formula	system	theory	remark	result
reconstructed bare monoclinic HfO₂(001) with O then replaced by 2 F at 0.9 per nm²	recoil ejection of HfF from the surface, HfF kicked as a unit along the outward surface normal, shared ligands included, bound by 5 Hf-O and 1 F-Hf bonds, Hf 1.20 Å below the topmost atom, 1.06 nm² supercell, T = 0 K	HSE06 on r2SCAN geometries	not checked against measurements	energy to remove a neutral HfF fragment to infinity without any relaxation 22.27 eV
H-terminated Si(100)-(2×1) (one H per dimer atom) after addition of 5.1 HF per nm²	recoil ejection of SiF3 from the surface, recoil group: whole SiF₃, direction: outward normal, surface attachment: 1 Si-Si bond, depth of group's Si below highest atom: 1.48 Å, cell: 1.18 nm², temperature: 0 K	HSE06 on r2SCAN geometries	the same calculation in r2SCAN missed its lab check on differences between elements' cohesive energies	energy to remove a neutral SiF₃ fragment to infinity without any relaxation 3.21 eV
initially bare Al(110), then modified (added Cl: 4.4 per nm²)	recoil ejection of Cl from the surface, kick along the outward normal to the Cl atom, which has 1 Cl-Al bond to the surface and is outermost, 0.90 nm² cell at 0 K	RPBE on r2SCAN geometries	the same calculation in r2SCAN missed its lab check on differences between elements' cohesive energies	rigid dissociation energy for loss of neutral Cl (no atoms relaxed) 3.48 eV
AlN(0001), with NH2 on three in four of the top Al atoms and NH3 on the rest, then modified (NH2 replaced by F: 1.0 per nm²)	recoil ejection of F from the surface, outward normal impulse on the fluorine atom, bound to 1 surface aluminum atom and recessed 0.80 Å from the highest atom, 1.00 nm² simulation cell at 0 K	RPBE on r2SCAN geometries	not checked against measurements	rigid dissociation energy for loss of neutral F (no atoms relaxed) 6.88 eV
Si0.5Ge0.5(100)-(2×1), with one H on each dimer atom, then modified (added HF: 2.4 per nm²)	recoil ejection of H from the surface, kick along the outward normal to the H atom, which has 1 H-Ge bond to the surface and lies 1.66 Å below the highest atom, 1.22 nm² cell at 0 K	RPBE on r2SCAN geometries	not checked against measurements	rigid dissociation energy for loss of neutral H (no atoms relaxed) 2.97 eV
initially bare Ge(100), with buckled dimers (p(2×2)), then modified (added Br: 12.5 per nm²)	recoil ejection of GeBr2 from the surface, kick along the outward normal to the group GeBr2 as a whole, which has 2 Ge-Ge bonds to the surface and whose Ge lies 1.57 Å below the highest atom, 1.28 nm² cell at 0 K	DFT-r2SCAN	this method missed its lab check on differences between elements' cohesive energies	energy to remove a neutral GeBr₂ fragment to infinity without any relaxation 2.14 eV
originally bare wurtzite ZnO(101̄0) on which O has been replaced by 2 F at 0.7 per nm²	recoil ejection of Zn from the surface, kick along the outward normal to Zn, 2 Zn-O and 2 Zn-F bonds to the surface, 1.36 Å below the highest atom, 1.34 nm² cell at 0 K	HSE06 on r2SCAN geometries	not checked against measurements	rigid dissociation energy for loss of neutral Zn (no atoms relaxed) 8.18 eV
N/Mo(100) at a coverage of 15.2 atoms/nm²	recoil ejection of MoN from the surface, MoN kicked as a unit along the outward surface normal, shared ligands included, bound by 8 Mo-Mo, 3 Mo-N and 2 N-Mo bonds, Mo 1.07 Å below the topmost atom, 0.79 nm² supercell, T = 0 K	PBEsol on r2SCAN geometries	the same calculation in r2SCAN missed its lab check on differences between elements' cohesive energies	energy to remove a neutral MoN fragment to infinity without any relaxation 11.17 eV